diamond cubic Si (Fd-3m), Zn on Si's site next to interstitial Ni, charge -1, spin 1/2, about Cs symmetry, nucleus: Si with 1 Ni at 2.30 Å and 4 Si at 2.35 to 2.45 Å, 2.3 Å from the atom with the most spin; PBEsol on HSE06 geometries; atomic spin population (Voronoi partitioning): 0.052 electrons
4H-SiC (P63mc), Ga on Si's site next to interstitial C, 4H polytype, charge 0, spin 1/2, on the quasi-cubic site of Si, about Cs symmetry, nucleus: Si with 5 C at 1.84 to 1.98 Å, 1.97 Å from the atom with the most spin; PBEsol on HSE06 geometries; atomic spin population (Voronoi partitioning): 0.052 electrons